DFT results

Calculations on LaCoC2 [P4/nmm] with revTPSS (remark: doubtful: it includes the strain energy of another functional's geometry) yield a formation enthalpy of -0.16 eV atom⁻¹.
With rev-vdW-DF2, we obtain for Sr3Bi2Se6 [R-3m] a formation enthalpy of -1.32 eV atom⁻¹.
With SG4, we obtain for ordered Cd₀.₄Mg₀.₆Se [I-4m2, #119] (remark: doubtful: it includes the strain energy of another functional's geometry) a formation enthalpy of -0.89 eV atom⁻¹.
Calculations on Cd₃Pb₂Se₃TeS [Cm, #8] with DFT (PBEsol) yield a formation enthalpy of -0.41 eV atom⁻¹.
With MACE-MPA-0 (machine-learned potential), we obtain for Nb₅Se₃S [Cm, #8] a formation enthalpy of -0.75 eV atom⁻¹.
With r2SCAN meta-GGA, we obtain for Rb₂PbF₂I₄ [I4/mmm, #139] a formation enthalpy of -1.54 eV atom⁻¹.
With r2SCAN meta-GGA, we obtain for K3MoTe4 [I-43m] a formation enthalpy of -0.76 eV atom⁻¹.
With DFT (PBEsol), we obtain for intermetallic Sc₃ZrPt₂ [P4/mmm, #123] a formation enthalpy of -0.82 eV atom⁻¹.
Calculations on Ta2Ti2Cu3 [P3m1] with WC (remark: doubtful: it includes the strain energy of another functional's geometry) yield a formation enthalpy of -0.03 eV atom⁻¹.
With RPA@r2SCAN, we obtain for hafnium nitride [P6₃/mmc, #194] (starting from the P63/mmc structure) a formation enthalpy of -1.75 eV atom⁻¹. As measured, HfN (B1, Fm-3m) has a formation enthalpy of -88.2 kcal/mol (298 K).
Calculations on Ag₃BiO₄ (silver bismuth oxide) [Amm2, #38] with MACE-MPA-0 (machine-learned potential) yield a formation enthalpy of -0.42 eV atom⁻¹.
With DFT-LDA, we obtain for C₁₂H₁₈Cd₂Cl₄N₆Te₂ [P-1, #2] (remark: doubtful: it includes the strain energy of another functional's geometry) a formation enthalpy of -0.27 eV atom⁻¹.
With r2SCAN+D3(BJ), we obtain for C16H10CdN4S4 [C2] (remark: doubtful: it includes the strain energy of another functional's geometry) a formation enthalpy of -0.02 eV atom⁻¹.
Calculations on TiPdSi [P4/nmm] with RPA@r2SCAN yield a formation enthalpy of -0.41 eV atom⁻¹.
Calculations on Al3Se2 [R-3m] with BEEF-vdW yield a formation enthalpy of -0.23 eV atom⁻¹.
With r2SCAN meta-GGA, we obtain for CaHgGe (calcium mercury germanide) [P6₃mc, #186] a formation enthalpy of -0.55 eV atom⁻¹.